Computed values

HSE06 predicts that neutral V_{In} (4-fold site) in Sn₃Au₃CuIn₂ (space group #156) (supercell size: 36 atoms) has a density of states within about 0.4 eV of the Fermi level of 0.325 states/eV per atom.

v2-sregTM predicts that I_{Br} in AuSe₆Br₂ (space group #2) (on 1 of 6 sublattice sites) (remark: doubtful: the average over energy may be far from the value at the Fermi level itself, and can even change the other way) has a density of states within about 0.4 eV of the Fermi level of 0.292 states/eV per atom.

MGGAC predicts that V₂Sc₂GeSi (space group #99) has a density of states within about 0.4 eV of the Fermi level of 0.630 states/eV per atom, a spin polarisation near the Fermi level of 11.22 % and a largest spin moment on one atom of 0.241 μB.

r2SCAN predicts that vanadium incorporated on the Zr sublattice in ZrY₄Si₃ (space group #162) (on 1 of 4 sublattice sites) has a density of states within about 0.4 eV of the Fermi level of 0.672 states/eV per atom, a net spin moment of the cell of 0.093 μB and a largest spin moment on one atom of 0.195 μB.

PBEsol predicts that Al_{Mo} in Ga₂Mo₂C (space group #194) (on 1 of 16 sublattice sites) has a density of states within about 0.4 eV of the Fermi level of 0.414 states/eV per atom.

r2SCAN predicts that Sn₂Si₅ (space group #1) has a density of states within about 0.4 eV of the Fermi level of 0.082 states/eV per atom.

HSE12s gives Nb₂Ta₄HfC₇ (space group #12) a density of states within about 0.4 eV of the Fermi level of 0.256 states/eV per atom.

r2SCAN gives In₁₂ScSr₃ (space group #123) a density of states within about 0.4 eV of the Fermi level of 0.464 states/eV per atom.

PBEsol gives Na_{W} in AlWO₄ (space group #65) (on 1 of 4 sublattice sites) a density of states within about 0.4 eV of the Fermi level of 0.159 states/eV per atom.

r2SCAN gives Al₅S₈ (space group #216) a density of states within about 0.4 eV of the Fermi level of 0.401 states/eV per atom.

rMS-RPBEl gives Rh₉WSc₂ (space group #123) a density of states within about 0.4 eV of the Fermi level of 0.810 states/eV per atom.

r2SCAN gives Hf_{Y} in Ag₆YMg (space group #12) (on 1 of 4 sublattice sites) a density of states within about 0.4 eV of the Fermi level of 0.349 states/eV per atom.

AM05 predicts that Cu_{Pt} in AgPtNb₆ (space group #200) (on 1 of 4 sublattice sites) has a density of states within about 0.4 eV of the Fermi level of 1.063 states/eV per atom.

r2SCAN+D3(BJ)-ATM predicts that Mo_{Al} in B8 aluminum phosphide (on 1 of 24 sublattice sites) has a density of states within about 0.4 eV of the Fermi level of 0.137 states/eV per atom, a spin polarisation near the Fermi level of 19.14 %, a net spin moment of the cell of 2.634 μB and a largest spin moment on one atom of 1.717 μB.

rev-vdW-DF2 predicts that GePTe₃ (space group #11) has a density of states within about 0.4 eV of the Fermi level of 0.478 states/eV per atom.

PBEsol predicts that neutral In_{Sn} in Sn₂InMg₉ (space group #123) (supercell size: 24 atoms) (remark: doubtful) has a density of states within about 0.4 eV of the Fermi level of 0.371 states/eV per atom.